Simulation summary

Task: estimate the PBEsol result for Zn3Mg3Ni4Sr2 (space group #191).
Answer: average DOS within approximately ±0.4 eV of the Fermi level 0.514 states/eV per atom, G_Hill 34.80 GPa, VRH Young's modulus 88.98 GPa, relative energy E_rel (reference: Cmmm ordering) 8.768 meV/atom, polycrystalline Poisson's ratio ν (Hill average) 0.278 and polycrystalline longitudinal sound velocity 4.664 km s⁻¹

Task: estimate the rVV10 result for C4H16Cl6N2Pt (space group #71) (under uniaxial strain of -0.8% in the [100] direction).
Answer: average volume per atom 13.2 Å³ per atom

Task: estimate the LDA result for CuZnMg5Ca (space group #15).
Answer: average DOS within approximately ±0.4 eV of the Fermi level 0.468 states/eV per atom

Task: estimate the PBEsol result for Th2NAsO (space group #1).
Answer: K_0 137 GPa

Q: What does PBEsol give for Al3MnZr3Si2 (space group #189)?
A: The average DOS within approximately ±0.2 eV of the Fermi level is 0.496 states/eV per atom, the G_Hill is 88.70 GPa, the VRH Young's modulus is 219.2 GPa, the stiffness matrix element C11 is 230.4 GPa, the stiffness matrix element C12 is 88.38 GPa and the stiffness matrix element C13 is 90.92 GPa.

Task: estimate the HSE06 result for Au2Zr2C (space group #166) (lattice fixed to that of Ti2Au2C).
Answer: theoretical E_g 0.00 eV

Q: What does rev-vdW-DF2 give for As5SbS4Te5 (space group #156)?
A: The formation energy per atom is -0.07 eV atom⁻¹.

Task: estimate the PBEsol result for AgNaCs2F6 (space group #225).
Answer: lowest zone-center optical phonon frequency (negative if imaginary) -72.80 cm-1